VPt2Si3 (Pmc2_1, orthorhombic) by DFT-r2SCAN → DOS near EF (about ±0.4 eV) 0.294 states/eV per atom
CsKY2Cd2N4 (I-42m), -0.8% biaxial strain in the (001) plane by DFT-PBEsol → a-axis lattice constant 5.850 Å, cell parameter along the c axis 13.30 Å, volumetric mass density 4.600 g/cm3, average distance from each atom to its closest neighbor 2.434 Å, minimum distance from K to its nearest neighbors 3.093 Å, maximum distance from K to its first-shell neighbors 3.257 Å